Formula; Space group; System; Method; Result
hexagonal FePt2; P-62m; -; PBEsol+DMFT; "largest lasting moment of a d shell in the paramagnet 2.787 μB; largest instantaneous moment of a d shell 2.954 μB"
Cu2ZnSiS4; Pmn21; Fe substituting for Zn, 1 in 4; PBEsol+DMFT; "largest lasting moment of a d shell in the paramagnet 3.820 μB; largest instantaneous moment of a d shell 3.853 μB"
D019 WCo3; -; -; PBEsol+DMFT; "largest lasting moment of a d shell in the paramagnet 0.212 μB; largest instantaneous moment of a d shell 1.453 μB"
orthorhombic TaNb2WS8; Pmm2; -; PBEsol+DMFT; "largest lasting moment of a d shell in the paramagnet 0.244 μB; largest instantaneous moment of a d shell 1.695 μB"
beta-ruthenium tetraphosphide; P-1; -; PBEsol+DMFT; "largest lasting moment of a d shell in the paramagnet 0.000 μB; largest instantaneous moment of a d shell 1.343 μB"
cubic CaNi3O4; Pm-3n; -; PBEsol+DMFT; "largest lasting moment of a d shell in the paramagnet 1.798 μB; largest instantaneous moment of a d shell 1.859 μB"
hexagonal Pd3Ni7; P-6m2; -; PBEsol+DMFT; "largest lasting moment of a d shell in the paramagnet 0.524 μB; largest instantaneous moment of a d shell 1.057 μB"
RuO2; P42/mnm; -; PBEsol+DMFT; "largest lasting moment of a d shell in the paramagnet 0.661 μB; largest instantaneous moment of a d shell 1.665 μB"
alpha-osmium tetraphosphide; -; Ru incorporated on the Os sublattice (Ru_Os), 1 out of 6; PBEsol+DMFT; "largest lasting moment of a d shell in the paramagnet 0.000 μB; largest instantaneous moment of a d shell 1.310 μB"
tetragonal NiAl2O4 (nickel aluminum oxide); I41/amd; Sb incorporated on the Al sublattice (Sb_Al), 1 out of 8; PBEsol+DMFT; "largest lasting moment of a d shell in the paramagnet 1.932 μB; largest instantaneous moment of a d shell 1.955 μB"
Ba2TiTaO6; Fm-3m; -; PBEsol+DMFT; "largest lasting moment of a d shell in the paramagnet 0.383 μB; largest instantaneous moment of a d shell 1.309 μB"
cubic TiMnRuSi; F-43m; neutral antisite Ru on the Ti sublattice (Ru_Ti), 32 atoms/cell; PBEsol+DMFT; "largest lasting moment of a d shell in the paramagnet 1.160 μB; largest instantaneous moment of a d shell 2.129 μB"
orthorhombic CoC4N2H4Cl2; Cmmm; two-dimensional (2D) nanosheet, 1 ML; PBEsol+DMFT; "largest lasting moment of a d shell in the paramagnet 2.844 μB; largest instantaneous moment of a d shell 2.879 μB"
MnAu5Cu6; Immm; -; PBEsol+DMFT; "largest lasting moment of a d shell in the paramagnet 3.711 μB; largest instantaneous moment of a d shell 3.812 μB"
Fe5B2Si; I4/mcm; C substituting for B, 1 in 8; PBEsol+DMFT; "largest lasting moment of a d shell in the paramagnet 1.217 μB; largest instantaneous moment of a d shell 2.060 μB"
tetragonal Pt2Ni; I41/amd; (0 0 1) slab, film thickness 5.7 Å; PBEsol+DMFT; "largest lasting moment of a d shell in the paramagnet 0.600 μB; largest instantaneous moment of a d shell 1.083 μB; mass enhancement of the quasiparticles 1.612"